Simulation summary

| Formula | Symmetry | Case | Theory | Remark | Surface energy σ [J/m²] | measured |
|---|---|---|---|---|---|---|
| (111)-oriented cubic palladium ditelluride surface | Pa-3 | film thickness 11.4 Å | PBEsol | - | 0.61 | - |
| (110)-oriented rock-salt cesium chloride surface | - | film thickness 7.5 Å | PET-OMat-S+D3(BJ) (machine-learned potential) | - | 0.26 | - |
| (11-20)-oriented rhombohedral Zr4CN3 surface | R-3m | film thickness 8.2 Å | AM05 | doubtful: it includes the strain energy of another functional's geometry | 3.04 | - |
| (001)-oriented monoclinic Ni3Ga4 surface | C2/m | film thickness 13.7 Å | PBEsol | - | 1.34 | - |
| (110)-oriented tetragonal Mn2CoNi surface | P4/mmm | film thickness 8.1 Å | LDA | doubtful: it includes the strain energy of another functional's geometry | 2.50 | - |
| (010)-oriented monoclinic BaSeS surface | Cc | film thickness 9.6 Å | PBE+D3(BJ) | doubtful: it includes the strain energy of another functional's geometry | 0.72 | - |
| Mg2BeCd2Te5 | R3m | (11-20) surface, 6.8 Å film | PBE | - | 0.23 | - |
| (110)-oriented orthorhombic MnFeNi surface | Pmmm | film thickness 8.0 Å | MACE-MPA-0 (machine-learned potential) | - | 2.13 | - |
| (100)-oriented tetragonal Nb3MoCN2 surface | I4mm | film thickness 6.5 Å | PBEsol | - | 1.80 | - |
| (001)-oriented rock-salt zirconium carbide surface | Fm-3m | film thickness 11.7 Å | r2SCAN | - | 1.72 | ZrC (Fm-3m): mean surface energy = 0.9 J/m² |
| (001)-oriented rutile vanadium dioxide surface | P42/mnm | film thickness 7.0 Å | PBE | doubtful: it includes the strain energy of another functional's geometry | 1.23 | - |
| θ-TaN | P-6m2 | (11-20) surface, 10.2 Å film | PBEsol | - | 3.46 | - |
| B4N3P | Cm | (010) surface, 5.5 Å film | PET-OMat-S (machine-learned potential) | doubtful: the cells may differ in a second way, such as a distortion that only some of them made, so their differences needn't come from the stated change | 0.11 | - |
| (100)-oriented tetragonal Ca2Au2Pb surface | P4/mbm | film thickness 7.8 Å | PBE+D3(BJ) | doubtful: it includes the strain energy of another functional's geometry | 1.11 | - |
| (110)-oriented zinc-blende scandium nitride surface | F-43m | film thickness 8.6 Å | r²SCAN+rVV10 | - | 1.89 | - |
| ZnSnO3 | C2/m | (001) surface, 23.0 Å film | MACE-MPA-0 (machine-learned potential) | - | 0.84 | - |